| Crystal | Space group | System | Theory | Remark | Result |
|---|---|---|---|---|---|
| PbMg₃S₂Se₂ | Cmmm, orthorhombic | - | r²SCAN+D3(BJ) | - | average volume per atom 21 Å³/atom |
| ordered Mg₀.₅Hg₁.₅GeSe₄ | C2, monoclinic | +1.6% biaxial strain in the (001) plane, other dimensions held | DFT-PBE | - | harmonic average of the effective mass of holes over crystal directions 0.253 m₀; energy relative to the unstrained structure 2.666 meV/atom; average in-plane stress (tensile positive) 0.992 GPa |
| Ni₃Au | Pm3̄m, cubic | - | PET-OMat-S (machine-learned potential) | - | average volume per atom 13 Å³/atom |
| NiBiSbTe4 | - | sheet | DFT-PBEsol | doubtful | electron work function 4.3 eV |
| LuAuAl | F4̄3m, cubic | - | DFT-PBEsol | - | density of states within about 0.2 eV of the Fermi energy 1.204 states/eV per atom; mean carrier speed at the Fermi energy 2.474 10⁵ m/s |
| Mn₃CuZn₄ | Im3̄m, cubic | - | DFT-PBE | - | net magnetization 0.0 μB per atom |
| AuScSTe | R3m, rhombohedral | - | DFT-PBE | - | D_calc 5.977 g cm⁻³; average nearest-neighbor distance ⟨dNN⟩ 2.531 Å; lattice parameter a 4.313 Å; lattice parameter c 20.78 Å; avg. 1NN shell distance (Sc site) 2.393 Å |
| MgNbMo₂ | P2/m, monoclinic | - | PET-MAD-S 1.6 (machine-learned potential) | - | heat of formation 0.2 eV/atom |
| SnSi3 | P-4m2 | on the lattice of GeSi3 | DFT-PBEsol | - | lowest zone-center optical phonon frequency (negative if imaginary) 29.44 cm-1 |
| Sb4SeTe5 | R-3m | - | MACE-MPA-0 (machine-learned potential) | doubtful: it includes the strain energy of another functional's geometry | heat of formation -0.2 eV/atom |
| W₃S₅Se | - | nanosheet | BLYP | doubtful | valence band maximum below the vacuum level 5.3 eV |
| La₂In₃Sn₂Pb | Pmmm, orthorhombic | - | PET-MAD-S 1.6 (machine-learned potential) | without LO-TO splitting | highest phonon wavenumber at q = 0 (without LO–TO splitting) 128 cm-1 |
| Al₃PAsSb | Cm, monoclinic | - | SevenNet-l3i5 (machine-learned potential) | - | average volume per atom 25 Å³/atom |
| Zr₂CB | P4/mmm, tetragonal | on the lattice of Zr2CN | MACE-MPA-0 (machine-learned potential) | - | bulk elastic modulus 305 GPa |
| Sn₃Ge₄Te₇ | C2/m, monoclinic | -3% biaxial strain in the (010) plane | PET-MAD-S 1.6 (machine-learned potential) | - | average volume per atom 28 Å³/atom |
| HTaO₃ | R3̄c, rhombohedral | at 4 GPa | DFT-PBEsol | - | average volume per atom 9 Å³/atom |